{"formula": "ordered Bi2S1.5Te1.5", "sg": "No. 12", "case": "two-dimensional (2D) nanosheet, 2 monolayers", "xc": "PBE+D3", "conduction band minimum below the vacuum level [eV]": 4.96}
{"formula": "CuOsO3", "sg": "No. 167", "case": "Au replacing Cu (Au_Cu), 1 of 8 replaced", "xc": "PET-OMAD-S (machine-learned potential)", "energy of substitution [eV]": 2.56}
{"formula": "Al4PAs2Sb", "sg": "No. 156", "case": "(11-20)-oriented surface, thickness t = 10.2 Å", "xc": "DFT (r2SCAN)", "calculated band gap [eV]": 1.40}
{"formula": "TiMo", "sg": "Cmmm", "case": "neutral Ti-on-Mo antisite, 32-atom cell, Ti-rich", "xc": "PET-OMat-S (machine-learned potential)", "ΔEf [eV]": 0.03}
{"formula": "Pt5InP", "sg": "No. 123", "case": "Al replacing In (Al_In), 1 of 4 replaced", "xc": "DFT (PBEsol)", "remark": "doubtful: it includes the strain energy of another functional's geometry", "energy of substitution [eV]": -1.29}
{"formula": "theta-Al2O3", "sg": "No. 12", "case": "(100)-oriented surface, thickness t = 11.6 Å", "xc": "PBE+D3(BJ)", "E_vac − E_VBM [eV]": 6.93}
{"formula": "TiCd", "sg": "No. 129", "case": "(100)-oriented surface, thickness t = 10.0 Å", "xc": "DFT (r2SCAN)", "remark": "doubtful: it includes the strain energy of another functional's geometry", "surface energy per unit area [J/m^2]": 1.54}
{"formula": "In6Ga2BAl3Sb12", "sg": "P1", "xc": "DFT (PBEsol)", "volume per atom [Å³ per atom]": 30.6}
{"formula": "NbC", "sg": "F-43m", "case": "Ga substituting for Nb, 1 in 16", "xc": "DFT (PBE)", "cell length a [angstrom]": 4.832, "lattice volume change on a per-atom basis [%]": -0.332}
{"formula": "HfNbN2", "sg": "P3m1", "case": "Ta substituting for Hf, 1 in 9", "xc": "PET-OMat-S (machine-learned potential)", "energy of substitution [eV]": 1.35}
{"formula": "Nb3Te4", "sg": "No. 176", "xc": "PW91", "average DOS within approximately ±0.4 eV of the Fermi level [states/eV per atom]": 0.420}
{"formula": "Al6SbP2As3", "sg": "P31m", "case": "(10-10) surface, 6.0 Å film", "xc": "PW91", "calculated minimum direct band gap [eV]": 1.131}
{"formula": "In3NPAs", "sg": "No. 156", "xc": "PET-MAD-S 1.6 (machine-learned potential)", "bulk modulus B [GPa]": 74}
{"formula": "C", "case": "N substituting for C in a sheet, 1 in 32", "xc": "PET-OMat-S+D3(BJ) (machine-learned potential)", "energy of substitution [eV]": 0.19}
{"formula": "MgCdZn2O4", "sg": "No. 156", "case": "neutral O vacancy (V_O) (next to 3 Mg and 1 Zn), 32-atom host supercell, chemical potentials taken from the elemental phases", "xc": "DFT (PBEsol)", "ΔEf [eV]": 5.20}
{"formula": "MgTiB4", "sg": "Immm", "xc": "DFT (r2SCAN)", "remark": "doubtful: it includes the strain energy of another functional's geometry", "ΔEf [eV atom⁻¹]": -0.58}